DFT results

Calculations on BaGeNi$_{2}$ (P6$_{3}$/mmc) with DFT (PBEsol) (remark: without LO-TO splitting) yield a highest zone-center phonon frequency of 263 cm⁻¹.
Calculations on Ca2ZnO3 (Cmc21) with rigid-ion Morse (force field) (remark: without LO-TO splitting) yield a highest zone-center phonon frequency of 605 cm⁻¹.
With DFT (PBEsol), we obtain for ordered Mg$_{0.2}$Zn$_{0.8}$S$_{0.8}$Se$_{0.2}$ (Imm2) (remark: without LO-TO splitting) a highest zone-center phonon frequency of 395 cm⁻¹.
Calculations on Ga$_{2}$Ru$_{3}$V$_{3}$ (R3m) with DFT (PBEsol) (remark: without LO-TO splitting) yield a highest zone-center phonon frequency of 282 cm⁻¹.
With DFT (PBEsol), we obtain for Al$_{4}$IrNi$_{2}$Rh (P4/mmm) (remark: without LO-TO splitting) a highest zone-center phonon frequency of 421 cm⁻¹.
Calculations on Ti3NSe (Cmcm) with DFT (PBEsol) (remark: without LO-TO splitting) yield a highest zone-center phonon frequency of 645 cm⁻¹.
With MACE-MPA-0 (machine-learned potential), we obtain for Mo$_{2}$NbW (F-43m) (remark: without LO-TO splitting) a highest zone-center phonon frequency of 238 cm⁻¹.
Calculations on MnNbO$_{4}$ (I-4m2) with DFT (PBEsol) (remark: without LO-TO splitting) yield a highest zone-center phonon frequency of 604 cm⁻¹.
Calculations on Se$_{4}$SnZr (Cmc2$_{1}$) with PET-MAD-S 1.6+D3(BJ) (machine-learned potential) (remark: without LO-TO splitting) yield a highest zone-center phonon frequency of 306 cm⁻¹.
Calculations on TiNbAl (P63/mmc) with DFT (PBEsol) (remark: without LO-TO splitting) yield a highest zone-center phonon frequency of 362 cm⁻¹.
Calculations on Al$_{5}$CoNiRu$_{3}$ (P4mm) with DFT (PBEsol) (remark: without LO-TO splitting) yield a highest zone-center phonon frequency of 389 cm⁻¹.
Calculations on FeHfIrTi (F-43m) with DFT (PBEsol) (remark: without LO-TO splitting) yield a highest zone-center phonon frequency of 236 cm⁻¹.
Calculations on Nb2Pt3 (Immm) with PET-MAD-S 1.6 (machine-learned potential) (remark: without LO-TO splitting) yield a highest zone-center phonon frequency of 207 cm⁻¹.
Calculations on PdPt$_{2}$Sr$_{6}$ (P-31m) with DFT (PBEsol) (remark: without LO-TO splitting) yield a highest zone-center phonon frequency of 144 cm⁻¹.
Calculations on Hf2Rh6C (Fm-3m) with DFT (PBEsol) (remark: without LO-TO splitting) yield a highest zone-center phonon frequency of 593 cm⁻¹.
Calculations on KAuCdS2 (P2/c) with DFT (PBEsol) (remark: without LO-TO splitting) yield a highest zone-center phonon frequency of 341 cm⁻¹.
Calculations on Co$_{3}$La$_{3}$Sb (P6$_{3}$/m) with SevenNet-0 (machine-learned potential) (remark: without LO-TO splitting) yield a highest zone-center phonon frequency of 251 cm⁻¹.
With DFT (PBEsol), we obtain for YScAs (P4/nmm) (remark: without LO-TO splitting) a highest zone-center phonon frequency of 282 cm⁻¹.
Calculations on GaPdRh (I4mm) with PET-OMAD-S (machine-learned potential) (remark: without LO-TO splitting) yield a highest zone-center phonon frequency of 226 cm⁻¹.
With PET-OMAD-S (machine-learned potential), we obtain for Ca$_{4}$NSn$_{2}$ (I4$_{1}$/amd) (remark: without LO-TO splitting) a highest zone-center phonon frequency of 393 cm⁻¹.
Calculations on AlC$_{2}$Mn$_{4}$Sn (P-6m2) with DFT (PBEsol) (remark: not the ground state; without LO-TO splitting) yield a highest zone-center phonon frequency of 629 cm⁻¹.
With PET-OMAD-S (machine-learned potential), we obtain for Bi$_{2}$PY$_{3}$ (P-3m1) (remark: without LO-TO splitting) a highest zone-center phonon frequency of 253 cm⁻¹.
Calculations on MgInBi (Pnma) with PET-OMat-S (machine-learned potential) (remark: without LO-TO splitting) yield a highest zone-center phonon frequency of 179 cm⁻¹.
With DFT (PBEsol), we obtain for WRu3Al2 (P4/mmm) (remark: without LO-TO splitting) a highest zone-center phonon frequency of 357 cm⁻¹.